the sublimation 1/3 Cu3(C9H15N2)3(s) → CuC9H15N2(g) (C9H15N2 has SMILES CC(C)c1cc(C(C)C)[n-]n1), molecular crystal, space group P21/c, 4 formula units per primitive cell by rev-vdW-DF2 (remark: this method missed its lab check on differences between like compounds; this functional's sublimation energies depend on the pseudopotentials) -> sublimation energy excluding zero-point and thermal contributions 346.6 kJ mol⁻¹, Δ_subH at 298 K (approximated by static Δ_subE − 2RT) 341.6 kJ mol⁻¹
solid Bi(O2CCF3)3, molecules joined by long bonds, space group P21/c, 4 formula units per primitive cell by r2SCAN-D4//rev-vdW-DF2 (remark: the same calculation in rev-vdW-DF2 missed its lab check on differences between like compounds) -> sublimation energy excluding zero-point and thermal contributions 165.5 kJ mol⁻¹, molar enthalpy of sublimation at T = 298 K 159.9 kJ mol⁻¹, dispersion component (D4) of the static energy of sublimation 59.9 kJ mol⁻¹